[r2SCAN-D4/SMD//B3LYP-D4 with no outer waters] aqueous conversion of [Zn(NO3)2(H2O)4] (octahedral, singlet, ligand bound by 2 O) to [Zn(NO3)2(H2O)3] (octahedral, singlet, ligand bound by 3 O), balanced by liquid water; ligand, in any protonation state: nitrate (remark: not checked against measurements): standard free energy change ΔG° at 25 °C = 2.4 kJ/mol
[ωB97X-D3(BJ)] gaseous SiHMeCl2⁻, doublet, anion of: dichloro(methyl)silane (remark: the ion is at best metastable): distance from central Si to ligand H = 1.492 Å, internuclear separation R(Si–C) = 1.895 Å, distance from central Si to ligand Cl = 2.313 Å, C-Si-Cl bond angle = 96 degrees, C-Si-H bond angle = 109 degrees, angle between two Si–Cl bonds = 162 degrees
[LC-ωPBE-D3(BJ)/SMD//B3LYP-D4] the aqueous cleavage of the Sn-O bond of Sn(OH)3-OSn(OH)3 (a cluster model of SnO2) by H2PO4⁻, 3 further explicit waters, etchant at 1 mol/L, a path on which the metal first binds the new group (remark: this method missed its lab check; the metal has fewer neighbors than in many solids, so may react far more easily than its film; the metal may hold too few waters; ωB97M-V's barriers on metals are below measured ones; forms with a further bridge, which can be much lower, were left out): maximum Gibbs energy rise from the reactants or any minimum to a later transition state at 25 °C = 43.5 kJ/mol, log10 k (Eyring, per bond, k in s⁻¹, 25 °C, 1 M etchant) = 5.2
[HSE06 on r2SCAN+rVV10 geometries] T-phase (P42/nmc) Hf0.5Zr0.5O2 (110) film with 6 layers of metal ions and vacuum on both sides, clean film at a biaxial strain of -1.5%, Hf planes alternating with Zr planes, indexed to a 3.6 × 3.6 × 5.2 Å bulk cell (remark: not checked against measurements; it may have no barrier to the lower form; only metastable; the k-mesh can miss a band edge): two-surface average ionization energy (IE) = 8.38 eV, χ (mean of both faces) = 3.31 eV, calculated band gap Eg (counting any surface states) = 5.07 eV
[r2SCAN-D4//ωB97X-D3(BJ)] the gas-phase addition MoOCl4 + N2H4 → Mo(NH2NH)(OH)Cl4 (remark: not checked against measurements): Δ‡H at 298 K (singlet PES, referenced to separated reactants) = 25.4 kJ/mol
[r2SCAN+SOC] scandium ruthenium germanide Sc4Ru7Ge6 (space group Im-3m, No. 229), r²SCAN geometry: average Fermi velocity = 2.25 ×10⁵ m/s
[RPBE//rev-vdW-DF2] MoCpN(CO)2 adsorbed on Mo(110) (remark: the same calculation in rev-vdW-DF2 missed its lab check): reaction energy of formation from solid molybdenum and the gases CH4, H2O, NH3 and H2 = 6.68 eV
[r2SCAN+rVV10 + harmonic transition-state theory on rescaled rev-vdW-DF2 geometries and vibrations] near-surface diffusion of atomic H into the Rh(111) slab, the most weakly bound atom of an adsorbed layer of 10.6 H atoms/nm² (6 per cell), with the others left on the surface, from its most stable site on the surface to that up to 2.15 Å deep, no tunneling (remark: not checked against measurements; the slab may have a lower magnetic state): lg(k/s⁻¹) at 200 °C = 3.5, lg(k/s⁻¹) at 300 °C = 5.2, lg(k/s⁻¹) at 400 °C = 6.3
[ωB97M-V//ωB97X-D3(BJ)] gaseous CH3CH2CCCH2CH2 (remark: not checked against measurements): electron affinity (adiabatic) = 0.17 eV
[LAK] PtHg4 (space group Im-3m), r2SCAN structure: average Fermi velocity = 7.91 ×10⁵ m/s
[optB88-vdW//rev-vdW-DF2] bond scission of adsorbed CH3N(C)CH3 that gives CH3N(C)CH2* and H* on ruthenium (0001) (remark: not checked against measurements): ΔE_rxn (species adsorbed separately) = 0.07 eV
[DD-r2SCAN] monoclinic HfO2, cobalt substitutional on hafnium (CoHf), total magnetic moment 2 μB for q = +1 and 3 μB for q = 0, metastable configuration at q = 0 (remark: the same atoms are lower as another defect; the spin is unsure; a lower electronic state was found; the host also self-traps holes; such barriers missed their lab check, and real ones can be far lower): classical hole capture barrier at charge 0 from the configuration coordinate diagram = 0.00 eV, non-radiative hole-capture barrier by Marcus theory, starting from charge state 0 = 0.00 eV
[detailed balance with unit sticking on RPBE//rev-vdW-DF2] WOF3 on Si-terminated tetragonal WSi2(112) (remark: the same calculation in rev-vdW-DF2 missed its lab check on binding energies; some starts fell apart, so it may be short-lived): log10 k_des (s⁻¹) at 200 °C = -3.6, log10 k_des (s⁻¹) at 300 °C = 0.3, log10 k_des (s⁻¹) at 400 °C = 3.0
[HSE] In2Bi intermetallic (space group P63/mmc, No. 194), r²SCAN geometry (remark: without dispersion, so weakly bound layers or chains may lie too far apart): product of bulk resistivity and electron mean free path for current along a, with constant mean free path = 13.6 ×10⁻¹⁶ Ω m², product of bulk resistivity and electron mean free path for current along c, with constant mean free path = 13.2 ×10⁻¹⁶ Ω m², ρ×λ figure of merit (constant mean free path, from the isotropic average of the conductivity tensor) = 13.5 ×10⁻¹⁶ Ω m²
[LC-ωPBE-D3(BJ)/SMD//B3LYP-D4] oxidation of the Si–Ge bond in the SiGe cluster model Si(GeH3)(OH)2-GeH3 by Cl2 in aqueous solution, etchant conc. 1 M, single-step oxidation, 3 added explicit H₂O (remark: this method missed its lab check; ωB97M-V's barriers for Ge and SiGe are far above those from measured etch rates): maximum Gibbs energy rise from the reactants or any minimum to a later transition state at 25 °C = 90.6 kJ/mol, log10 k (Eyring, per bond, k in s⁻¹, 25 °C, 1 M etchant) = -3.1
[r²SCAN] α-quartz SiO2 (space group P3221, No. 154), selenium substitutional on oxygen (SeO), total magnetic moment 1 μB for q = +1 and 0 μB for q = 0 (remark: such barriers missed their lab check, and real ones can be far lower): classical hole capture barrier at charge 0 from the configuration coordinate diagram = 0.05 eV, non-radiative hole-capture barrier by Marcus theory, starting from charge state 0 = 0.03 eV
[RPBE//rev-vdW-DF2] cyclo[C(CH2CH3)(SiI3)CHCHCHCH]/CsCl-type RuSi(110) (Ru/Si termination) (remark: the same calculation in rev-vdW-DF2 missed its lab check): E_ads (negative if bound) = 0.12 eV, formation energy relative to CH4(g), SiH4(g), HI(g) and H2(g) = 6.69 eV
[ωB97M-V//ωB97X-D3(BJ)] gas-phase abstraction MoH2Cp2 + NH2 → MoHCp2 + NH3: Eckart κ(T) for the highest transition state at T = 100 °C = 1, Eckart κ(T) for the highest transition state at T = 200 °C = 1, Eckart κ(T) for the highest transition state at T = 300 °C = 1, Eckart κ(T) for the highest transition state at T = 400 °C = 1
[PBEsol ΔSCF on r2SCAN+rVV10 geometries] hydroxylated alpha-phase Al2O3 (0001) with 15.3 × 10¹⁴ bridging OH groups per cm², Ti atom (bonded to 4 I, and to 3 O of the surface) of intact adsorbed TiI4, coverage 0.73 × 10¹⁴ cm⁻² (remark: its lab check passed, but had no case like this; its calibration, in a metal, may not carry over; less sure, as electrons probably drifted into a level that the hole pulls down; less sure for a transition metal in a compound): Ti 2p3/2 core-level binding energy (CLBE, from the surface's pre-adsorption vacuum level, aligned to one measured peak) = 460.97 eV
[LAK] Ca5Pt2 intermetallic (space group C2/c, No. 15), crystal structure from r²SCAN, cell edges b, c, a in order of increasing length: average Fermi velocity = 4.07 ×10⁵ m/s
[RPBE//r2SCAN+rVV10] AlN(0001), with NH2 on three in four of the top Al atoms and NH3 on the rest, after adsorbing 6.0 HF per nm², reaction HF(g) → HF(surface, split or whole), 1.00 nm² cell (remark: not checked against measurements; the polar slab has an unscreened field): mean energy change of the reaction on going from zero to this coverage = -1.66 eV, mean reaction energy between 4.0 nm⁻² and this coverage = -1.77 eV
[r²SCAN] amorphous Ga-Zn oxide (Ga:Zn = 1:2), O atom (bonded to 1 Ga and 3 Zn at 1.87 to 2.47 Å), defect-free, quenched sample 2 (remark: such values missed their lab check; a learned potential made the glass): electric quadrupole coupling constant C_Q of the O-17 nucleus = -3.54 MHz, EFG asymmetry parameter η = 0.74
[r2SCAN with semicore states] amorphous 4:1:1 indium-gallium-zinc oxide, O atom (bonded to 1 In, 1 Ga and 2 Zn at 1.96 to 2.23 Å), quenched sample no. 3, free of defects (remark: such values missed their lab check; a learned potential made the glass; the sign means little, as η is near 1): electric quadrupole coupling constant C_Q of the O-17 nucleus = -1.98 MHz
[r²SCAN] tin substituting for gallium together with added fluorine near the amorphous Al2O3/amorphous InGaZnO4 interface, at a depth of 0.6 Å in amorphous InGaZnO4 from interface 1 (remark: one site in one model; includes a wider rearrangement of the stack; not checked against measurements): binding energy (positive if bound) relative to interstitial F 6.3 Å into the amorphous InGaZnO4, Fermi level at the CBM of amorphous InGaZnO4 = -0.94 eV